| compound | system | method | remark | result |
|---|---|---|---|---|
| thermal ALD of Mo on Mo(111) from Mo(CH2CHCH2)Cp(CO)2, then O3, then H2 | doses: 10 Pa for 2 s then 100 Pa for 10 s then 100 Pa for 10 s, with 5 s purges | a mean-field microkinetic model on RPBE//rev-vdW-DF2 (worse than guessing on published processes) | this model missed its lab check; the precursor already loosens a ligand as it lands; the model has no sink for the precursor's carbon, so any that stays limits growth; saturation is unsure, as dense layers rebuild the surface; etching; that may be false, as this functional puts deposition too far uphill; etching may be this functional's error | net Mo growth per cycle (400 °C) -1.6 atoms/nm² |
| thermal ALD of MoSi2 by sequential Mo(CO)6 and then SiH3CH3 exposures on Mo/Si-terminated tetragonal-phase MoSi2(110) | doses: 10 Pa for 2 s then 100 Pa for 10 s, with 5 s purges | a mean-field microkinetic model on optB88-vdW//rev-vdW-DF2 (worse than guessing on published processes) | this model missed its lab check; growth from the precursor alone may be false; the model has no sink for the precursor's carbon, so any that stays limits growth; saturation is unsure, as dense layers rebuild the surface; no growth of MoSi2, with solid C favoured; that may be false, as this functional puts deposition too far uphill | net Mo growth per cycle (100 °C) 0.00 atoms/nm²; net Si growth per cycle (100 °C) 0.00 atoms/nm²; net Mo growth per cycle (200 °C) 0.00 atoms/nm²; net Si growth per cycle (200 °C) 0.00 atoms/nm² |